Task: estimate the DFT-HSE06 result for the Va_O–Va_O center in zircon-type ZrSiO4 (lowest-energy structure taken separately for each charge) (remark: an unsure charge correction; its two charges lie on unlike sites or axes; not checked against measurements).
Answer: pressure derivative of the (+4/+1) level position above the valence-band maximum -17 meV/GPa and pressure coefficient of E_C − ε(+4/+1) 44 meV/GPa

Task: estimate the RPBE//rev-vdW-DF2 result for the loss of one F atom from adsorbed MoF6 to the Mo(111) surface, leaving MoF5* and F* (remark: the saddle is mainly another motion than the bond's breaking).
Answer: activation energy from the adsorbed reactant 0.35 eV and E_TS − E(gas-phase reactant) -2.26 eV

Task: estimate the LAK result for F on O's site in a stack of amorphous HfO2 and amorphous SiO2 between TiN(001) electrodes with 1.7 more O per nm² (distance 2.1 Å to the electrode's outermost atomic plane, interface 2 with amorphous SiO2, bonds to 1 Si + 1 Ti, 8.6×10¹³ cm⁻²) (remark: one site in one model; not checked against measurements).
Answer: defect formation energy for electrons exchanged with the electrode Fermi level, with respect to F2 and O2 molecules -0.09 eV

Q: What does transition-state theory on ωB97M-V//r2SCAN+rVV10 give for the reaction N-H* + MoO2(acac)2 → N-MoO2(acac)* + Hacac (MoO2(acac)2 = bis(acetylacetonato)dioxomolybdenum) at a full inhibitor layer of acetylacetone (enol) (bound by Hacac + NH2* → C5H7O2* + NH3; 3.4 per nm²), less one molecule per cell, on a-Si3N4 with 4.3 NH2/nm² and 4.3 NH/nm² (1.16 nm² surface unit cell, gas-phase pressure of 10 Pa) (remark: not checked against measurements; its edge-sharing tetrahedra may be unusually reactive; one patch of a glass that a learned potential made; the slab has a lower form; with estimated vibrations)?
A: The log10(k_rev/s⁻¹) at 250 °C is 1.6 and the log10 of the reactive uptake coefficient at 250 °C is -17.3.

Task: estimate the PW6B95-D3(BJ)//ωB97X-D3(BJ) result for the reactant complex of the gas-phase reaction Si(CH3)3(N(CH3)2) + C6H5OH → Si(CH3)3(OC6H5) + HN(CH3)2 (singlet; second reactant: a molecular model of a phenolic hydroxyl; surface modeled: an oxidised carbon mask, or a resist) (remark: not checked against measurements).
Answer: enthalpy minus the summed enthalpies of the isolated reactants, all at 298 K -35.3 kJ/mol

Task: estimate the ωB97M-V/SMD//B3LYP-D4 with no outer waters result for the aqueous conversion of [Hf(CHO2)(OH)3(H2O)2] (distorted octahedral, singlet, ligand bound by 1 carboxyl O) to [Hf(CHO2)(OH)3(H2O)] (octahedral, singlet, ligand bound by 2 carboxyl O) (balanced by liquid water; ligand, in any protonation state: formate) (remark: not checked against measurements).
Answer: standard ΔG at 25 °C 11.2 kJ/mol

Q: What does r2SCAN ΔSCF on r2SCAN+rVV10 geometries give for a surface O atom (bonded to Ga, Zn and In, and to Zn of the adsorbate; 1.9 Å below the adsorbate-free surface's top heavy atom) beside intact adsorbed ZnCl2 on InGaZnO4 (amorphous, bare surface) (surface coverage 0.86 nm⁻²) (remark: its lab check passed, but had no case like this; one small patch, and a learned potential made the glass)?
A: The O 1s XPS binding energy referred to the vacuum level of the surface before adsorption and calibrated to a single measured peak is 536.58 eV, the binding energy offset of the oxygen 1s photoemission peak from the substrate's own peak is 0.54 eV, the ΔBE_initial(O 1s) vs. substrate peak is 0.55 eV and the O 1s XPS shift due to final-state effects, measured from the substrate's own peak is -0.01 eV.

Task: estimate the DFT-HSE06 result for the N_C–N_i center in 4H-silicon carbide (4H polytype, charge +1, spin 1/2, on the quasi-cubic site of C, about Cs symmetry, nucleus: N with 4 Si at 1.85 to 1.92 Å, part of the defect, 3.78 Å from the atom with the most spin).
Answer: ¹⁴N A-tensor eigenvalue of smallest magnitude 6.46 MHz, intermediate-magnitude principal value of the ¹⁴N hyperfine tensor 6.48 MHz, A(¹⁴N) principal value (largest in magnitude) 8.37 MHz and core-polarization contribution to the ¹⁴N isotropic hyperfine coupling constant -0.42 MHz

Task: estimate the PBEsol on HSE06 geometries result for the N_Si–Zn_Si center in diamond cubic silicon (space group Fd-3m) (charge 0, spin 1/2, about Cs symmetry, nucleus: Si with 4 Si at 2.36 to 2.38 Å, 2.36 Å from the atom with the most spin, mean of 2 alike).
Answer: site spin magnetisation (Voronoi-cell integration) 0.036 electrons

Q: What does rev-vdW-DF2 give for the reaction Ru(acac)2(CO)2(g) + 2 Al(CH3)3(g) → Ru(s) + 2 Al(acac)(CH3)2(g) + 3/4 Hacac(g) + 1/4 CO2(g) (Hacac: acetylacetone (enol), acac: acetylacetonate) (remark: this method missed its lab check, putting depositions too far uphill)?
A: The reaction energy (electronic) is -4.61 eV, the free energy of reaction, ΔG_r, at 200 °C and a partial pressure of 1 bar for each gas is -4.15 eV, the free energy of reaction, ΔG_r, at 300 °C and a partial pressure of 1 bar for each gas is -4.07 eV and the free energy of reaction, ΔG_r, at 400 °C and a partial pressure of 1 bar for each gas is -4.00 eV.

Task: estimate the r2SCAN+rVV10 with HSE06 band edges result for B_S in 2H-tungsten disulfide (atoms exchanged with reservoirs of the pure elements) (remark: not checked against measurements).
Answer: defect formation energy with E_F halfway between the VBM and CBM 3.69 eV and defect charge state q (E_F at midgap) -1 e

Task: estimate the ωB97M-V//r2SCAN+rVV10 with a CCSD(T) cluster correction result for the etch step (*O)3Si(OH) + HF(g) + HF(g) → (*O)2SiF(OH) + *OH + HF(g) (HF breaking the Si-O back bond, with a second HF as the proton's relay) on amorphous SiO2 with a surface OH concentration of 4.1 × 10¹⁴ cm⁻² (reactant-state bonds at one Si centre: r(Si–O) = 1.59/1.61/1.64/1.65 Å, cell area = 1.45 nm²) (remark: not checked against measurements; one patch of a glass that a learned potential made; one site of one small amorphous model; the surface is metastable, as it has a lower form).
Answer: total adsorption energy of both molecules before reaction, negative if bound -1.08 eV, ΔE_rxn (separated reactants → separated products) -0.11 eV and energy of the adsorbed products relative to the separated reactants, before desorption -0.40 eV

Q: What does PBE0-D3(BJ)/SMD//B3LYP-D4 give for the aqueous cleavage of the Al-O bond of Al(OH)2(H2O)-OSi(OH)3 (a cluster model of a silicate of Al) by F⁻ (3 further explicit waters, etchant at 1 mol/L, a path on which the metal first binds the new group) (remark: this method missed its lab check; the metal has fewer neighbors than in many solids, so may react far more easily than its film; the metal may hold too few waters; ωB97M-V's barriers on metals are below measured ones; forms with a further bridge, which can be much lower, were left out)?
A: The effective activation Gibbs energy at 25 °C (maximum rise above the lowest preceding minimum, reactants included) is 65.2 kJ/mol and the log10 of the pseudo-first-order Eyring rate constant per bond in s⁻¹ at 25 °C and 1 mol/L etchant is 1.4.

Q: What does r2SCAN ΔSCF on r2SCAN+rVV10 geometries give for a surface Al atom (bonded to 3 O, and to S of the adsorbate; 0.3 Å above the adsorbate-free surface's top heavy atom) beside intact adsorbed EtSH on clean α-Al2O3(0001) slab (surface coverage 0.73 nm⁻²) (remark: its lab check passed, but had no case like this; its calibration, in a metal, may not carry over)?
A: The Al 2p3/2 XPS binding energy referred to the vacuum level of the surface before adsorption and calibrated to a single measured peak is 78.41 eV.

Task: estimate the r2SCAN+rVV10 result for amorphous HfO2 with 6.7 OH per nm², after replacing 5.0 OH per nm² by F (1.20 nm² cell) (remark: a rebuilt layer, which a real surface needn't reach; one patch of a glass that a learned potential made).
Answer: total number of ruptured back bonds in the cell 2

Q: What does detailed balance with unit sticking on r2SCAN+rVV10//rev-vdW-DF2 give for surface-bound SiBr4 on silicon-terminated tetragonal WSi2(112) (remark: the same calculation in rev-vdW-DF2 missed its lab check on binding energies)?
A: The log10(k_des/s⁻¹) at 200 °C is 11.5, the log10(k_des/s⁻¹) at 300 °C is 12.3 and the log10(k_des/s⁻¹) at 400 °C is 12.8.

Q: What does DFT-r2SCAN give for C at the Cu(111)/Ta2N(0001) coincidence interface (trigonal Ta2N, Ta-terminated) (one solute atom per 0.72 nm², with Ta2N strained -1.2% and -1.2% to fit a 13:9 surface-cell match at 13.9° rotation) (remark: not checked against measurements; an idealized interface, with no sites tried inside the Ta2N; the conductor would break within itself first)?
A: The free-surface segregation energy from an interstitial site in bulk Cu (negative if bound), solute on the Cu fracture surface is -0.30 eV.

Q: What does ωB97M-V/SMD//B3LYP-D4 give for the transition state in the aqueous cleavage of the Ge-Si bond of GeH2(SiH3)-SiH3 (a cluster model of SiGe) by HCl (3 further explicit waters, etchant at 1 mol/L, its parts already together, direct path with no adduct; at this point: Ge-Cl forms, Ge-Si breaks and H transfer)?
A: The Wiberg index of the scissile Ge–Si bond to the leaving group is 0.15, the q_IAO(central Ge) is 0.41 e, the intrinsic atomic orbital (IAO) charge of the departing silicon is -0.09 e and the Wiberg bond order (WBO) of the forming germanium–chlorine bond is 0.70.

Q: What does ωB97M-V/SMD//B3LYP-D4 give for the wet-etch reaction in which HF in water breaks the Si-Si bond of silicon modeled as a Si(OH)3-SiH3 cluster (1 further explicit water, etchant at 1 mol/L, associative path) (remark: this method missed its lab check)?
A: The electronic energy of the pre-reaction complex with respect to the separated reactants is -24.7 kJ/mol, the E_el(TS1) − E_el(separated reactants) for Si–F bond formation with 2 H transfers is 19.7 kJ/mol, the adduct-intermediate electronic energy measured from the reactants at infinite separation is -35.9 kJ/mol, the electronic energy of the second transition state relative to the separated reactants (Si-Si breaks and H transfer) is 55.0 kJ/mol and the product complex (PC) electronic energy relative to infinitely separated reactants is -155.7 kJ/mol.

Task: estimate the PBEsol on r2SCAN geometries result for Hf on Re's site at the I2 stacking fault on (0001) in Re (space group P63/mmc) (remark: not checked against measurements).
Answer: ΔE_seg (site adjacent to the fault plane, nearest position, negative = segregation favored) -0.636 eV

Task: estimate the CCSD(T)//ωB97X-D3(BJ) result for the gas-phase EI fragmentation pathway Y(SiH3)Cl2 + e⁻ → [YCl2]⁺ + SiH3 + 2e⁻ (remark: not checked against measurements).
Answer: thermochemical threshold at 0 K 9.11 eV

Q: What does RPBE ΔSCF on r2SCAN+rVV10 geometries give for a C atom (in C2H5Zn; bonded to 3 H and C) of reacted ZnEt2 (split into C2H5Zn (on Ru) and C2H5 (on Ru)) on clean RuAl(110) (surface coverage 1.00 nm⁻²) (remark: not checked against measurements; other products may be lower; a charge-transfer final state, so the main line may lie higher)?
A: The C 1s binding energy shift relative to C bonded to 3 H and C in gas-phase diethylzinc, after adding the work function of the adsorbate-free surface is -1.30 eV.

Q: What does LAK on r2SCAN geometries give for an O atom (bonded to 1 In and 2 Zn; 3.86 Å from the defect) at interstitial H (charge -1; as a hydroxyl; nearest metals Zn at 2.2 Å, Zn at 2.4 Å, Zn at 2.4 Å, In at 2.6 Å and Zn at 2.7 Å) in In-Zn-O in the amorphous phase (In:Zn at. ratio 1:3) (remark: such values missed their lab check; a learned potential made the glass; it may ionize in a larger cell; metals trap two of the electrons, and in HSE06 such forms are almost never as stable as charge +1; includes a lasting rearrangement of the glass)?
A: The ¹⁷O QCC (C_Q) is 2.65 MHz.

Q: What does LAK ΔSCF on r2SCAN geometries give for an In atom (with a share of the trapped electrons; neighbours O at 2.08, 2.12 and 2.22 Å; nearest metal In at 2.79 Å; 1.71 Å from the defect) at an O vacancy (charge 0; the missing O was bonded to 3 In and 1 Ga; nearest metals In at 1.7 Å, In at 2.0 Å, Ga at 2.2 Å, In at 2.7 Å and Ga at 3.3 Å) in In-Ga-O in the amorphous phase (In:Ga at. ratio 2:1) (remark: not checked against measurements; a learned potential made the glass; includes a lasting rearrangement of the glass)?
A: The In 3d chemical shift in binding energy, referenced to the average of all In sites in the defect-free film is -0.16 eV.

Task: estimate the ωB97X-D3(BJ) result for gaseous AlCl3(NMe3)⁺ (doublet, in loosely held pieces, cation of: trichloro(trimethylamine)aluminium).
Answer: Hirshfeld charge of the aluminum atom 0.56 e, lowest Hirshfeld partial charge on any Cl atom -0.18 e, most positive stockholder (Hirshfeld) charge of any Cl atom -0.13 e, spin population (Hirshfeld) of the aluminum atom 0.00 and Hirshfeld ρ_s per Cl atom 0.00

Task: estimate the DFT-r2SCAN result for a Si dangling bond (backed by two N and one O) with B in place of the Si near the interface of Si4O5N2 on Si(001) (4.1 angstroms inside the Si4O5N2 (amorphous) from interface 1) (remark: one site in one model; shallow levels aren't counted).
Answer: equilibrium charge state for any Fermi level position in the Si gap 0.00 e

Q: What does transition-state theory on optB88-vdW//r2SCAN+rVV10 give for the reaction MoO2Cl2 → MoO2Cl* + Cl* at a full inhibitor layer of butylphosphonic acid (bound by BuPO3H2 → PC4H10O3* + ½ H2; 5.4 per nm²), less one molecule per cell, on bare W(110) surface (1.48 nm² surface unit cell, gas-phase pressure of 10 Pa) (remark: not checked against measurements; from a constrained structure, not a true saddle; the adsorbed precursor is ionized, so this holds only at about one per cell; the inhibitors move aside, over an unknown barrier; the reference layer relaxed to a lower form; the top may be a constrained point on the way into the layer; with estimated vibrations)?
A: The base-10 logarithm of the unimolecular rate constant from the adsorbed state in s⁻¹ at 400 °C is 4.9.

Q: What does PBE0-D3(BJ)/SMD//B3LYP-D4 with 12 explicit outer waters give for the aqueous-phase ligand exchange equilibrium [Ru(C3H4N2)(H2O)5]³⁺ + C3H4N2 ⇄ [Ru(C3H4N2)2(H2O)4]³⁺ + H2O (ligand, in any protonation state: pyrazole) (remark: the same calculation in ωB97M-V/SMD missed its lab check; the method's mean absolute error on like measurements is 2.2 log units)?
A: The log stability constant (log₁₀ K) at 25 °C is 8.6.

Q: What does DFT-r2SCAN give for the antipolar Pbca phase of Hf0.5Zr0.5O2 with 6.25% cation-site V and 3.12% anion-site N substitution (no applied stress, one SQS realization with cell contents Hf15Zr15V2O62N2) (remark: not checked against measurements)?
A: The pseudocubic lattice parameter, shortest axis is 5.009 Å, the intermediate pseudocubic lattice constant is 5.071 Å and the longest edge of the pseudocubic cell is 5.231 Å.

Task: estimate the RPBE//rev-vdW-DF2 result for CH3NCH adsorbed on N/Ti-terminated TiN(100) (remark: the same calculation in rev-vdW-DF2 missed its lab check).
Answer: ΔE_form with CH4, NH3 and H2 gases as the energy reference 3.39 eV

Task: estimate the ωB97M-V with measured sublimation enthalpies and rev-vdW-DF2's formation energy of the solid result for the reaction Al(N(CH3)2)3(g) + IrF6(g) + 3/2 H2(g) → IrAl(s) + 3 CH3NCH2(g) + 6 HF(g) (remark: this method missed its lab check).
Answer: ΔH(298 K) of reaction -5.06 eV

Q: What does DFT-HSE06 give for Fe_i in tetragonal zirconia (remark: a lower state may be missing; this method missed its lab check on levels)?
A: The ZPL (h⁺ capture at q = +1) is 3.40 eV, the reorganization energy for hole capture by the q = +1 defect is 0.97 eV, the mean phonon energy E_ph for capture of a hole by the +1 charge state is 63 meV, the classical barrier for nonradiative hole capture in charge state +1 is 1.53 eV, the PL peak position for radiative hole capture by the +1 charge state is 2.44 eV and the full width at half maximum of the emission band at 300 K for hole capture at charge +1 is 0.63 eV.